Simulation summary

ZnTlAsSe (space group R3m, #160) by PBEsol → lowest optical phonon at the zone centre (negative if imaginary) 36.36 cm⁻¹, mean lattice thermal conductivity at 300 K 4.002 W/(m K), lattice thermal conductivity across the c axis at 300 K 4.172 W/(m K), lattice thermal conductivity along the c axis at 300 K 3.662 W/(m K), mean lattice thermal conductivity at 300 K with a single isotope of each element 4.030 W/(m K)
SrGeNb2O8 (space group C2/m, #12), -2% (001) biaxial strain by PBEsol → lowest optical phonon at the zone centre (negative if imaginary) 46.04 cm⁻¹
MoNi (space group Pmma, #51) by MACE-MPA-0 (machine-learned potential) → lowest optical phonon at the zone centre (negative if imaginary) 51.37 cm⁻¹
Ni2RhAl (space group P4/mmm, #123) by HSE06 (remark: doubtful: it relaxed to a cell whose proportions differ from the given one's by over 8%) → lowest optical phonon at the zone centre (negative if imaginary) 154.2 cm⁻¹
GaSCl (space group P2_1/m, #11), at the lattice parameters of AlSCl by r²SCAN+D3(BJ) → lowest optical phonon at the zone centre (negative if imaginary) 70.35 cm⁻¹
CaIrCoSi2 (space group I-4m2, #119) by PBEsol → lowest optical phonon at the zone centre (negative if imaginary) 176.9 cm⁻¹
Ti3IrAgIn3 (space group P-6, #174) by PBEsol → lowest optical phonon at the zone centre (negative if imaginary) 74.88 cm⁻¹
MgTiPd2 (space group Fm-3m, #225), at the lattice parameters of MgHfPd2 by PBEsol → lowest optical phonon at the zone centre (negative if imaginary) 71.68 cm⁻¹
Hf2Ti3Rh (space group R-3m) by PBEsol → lowest optical phonon at the zone centre (negative if imaginary) 102.3 cm⁻¹, resistivity from phonons at 300 K (in the basal plane) 81.70 μΩ cm, resistivity from phonons at 300 K (along c) 59.38 μΩ cm, electron-phonon coupling constant λ 0.608, electrons' mean free path at 300 K 2.152 nm
Ba2RhVO6 (space group Fm-3m, #225) by PBEsol → lowest optical phonon at the zone centre (negative if imaginary) 130.7 cm⁻¹, mean lattice thermal conductivity at 300 K 6.424 W/(m K), mean lattice thermal conductivity at 300 K with a single isotope of each element 6.441 W/(m K)
HfCoNiSi3 (space group R3m, #160), at p = 2 GPa by PET-OMat-S (machine-learned potential) → lowest optical phonon at the zone centre (negative if imaginary) 107.7 cm⁻¹
BaPb2 (space group P-3m1, #164) by PBEsol → lowest optical phonon at the zone centre (negative if imaginary) 76.44 cm⁻¹
Mg2Y3Sn (space group P-3m1, #164) by PBEsol → lowest optical phonon at the zone centre (negative if imaginary) 75.79 cm⁻¹, resistivity from phonons at 300 K (in the basal plane) 66.67 μΩ cm, resistivity from phonons at 300 K (along c) 37.44 μΩ cm, electron-phonon coupling constant λ 0.287, electrons' mean free path at 300 K 5.567 nm
In2Ga3PAs4 (space group R3m) by PET-MAD-S 1.6 (machine-learned potential) → lowest optical phonon at the zone centre (negative if imaginary) 37.00 cm⁻¹
PbSnS2 (space group R3m, #160) by SevenNet-0 (machine-learned potential) → lowest optical phonon at the zone centre (negative if imaginary) 33.12 cm⁻¹
Ag2In2SeS3 (space group C2, #5), +1% (001) biaxial strain by r2SCAN → lowest optical phonon at the zone centre (negative if imaginary) 28.81 cm⁻¹
AuVS2 (space group R-3m) by SevenNet-l3i5 (machine-learned potential) → lowest optical phonon at the zone centre (negative if imaginary) 62.18 cm⁻¹
La2LuAlO6 (space group R-3, #148) by PBEsol → lowest optical phonon at the zone centre (negative if imaginary) 54.43 cm⁻¹, mean electronic relative permittivity 4.852, long-wavelength refractive index (mean over directions) 2.203, birefringence (extraordinary less ordinary index) -0.098
Na3O4F (space group I4/mmm) by PBEsol → lowest optical phonon at the zone centre (negative if imaginary) -77.56 cm⁻¹
CsRbCd2P2 (space group P4mm), +0.8% biaxial strain in the (001) plane by PBEsol0+SOC → lowest optical phonon at the zone centre (negative if imaginary) 63.50 cm⁻¹
YZrN2 (space group R-3m) by PBEsol → lowest optical phonon at the zone centre (negative if imaginary) 161.8 cm⁻¹, resistivity from phonons at 300 K (in the basal plane) 12.60 μΩ cm, resistivity from phonons at 300 K (along c) 11.36 μΩ cm, electron-phonon coupling constant λ 0.424, electrons' mean free path at 300 K 9.949 nm
titanite-type CaGe2O5 (space group C2/c, #15) by HSE06 → lowest optical phonon at the zone centre (negative if imaginary) 86.30 cm⁻¹
chalcostibite CuSbS2 (space group Pnma, #62), under uniaxial strain of +1.2% in the [100] direction by PBEsol → lowest optical phonon at the zone centre (negative if imaginary) 31.81 cm⁻¹
In2AsN (space group P4/mmm, #123) by PBEsol → lowest optical phonon at the zone centre (negative if imaginary) -176.0 cm⁻¹